First-principles data

Ba₂LuAsO₆ in Fm-3m, #225 / MACE-MPA-0 (machine-learned potential) / volume 13.8 Å^3/atom
Mg₆Ga₃Si₂Ge in C2, #5 / hybrid DFT (HSE06) / volume 19.6 Å^3/atom